Simulation summary

MnCo₄P (P4/nmm)
functional: the learned potential PET-OMATPES
height above the crystal of the lowest other structure found, in a learned potential at its own relaxed structures: 11 meV per atom

MnCuZn (I4mm)
functional: r²SCAN
largest atomic moment: 3.83 μB
magnetisation: 0.00 T
size of the spin polarisation at Fermi level: 0.0 %
lead of parallel spins over the best other order: -19 meV per magnetic atom

Na₂NiCl₆ (Fm3̄m)
functional: PBE
density: 2.49 g/cm³
cohesive energy: 2.74 eV/atom

NH4HPCl3 (C2/m)
functional: r2SCAN+D4
formation energy: -0.61 eV/atom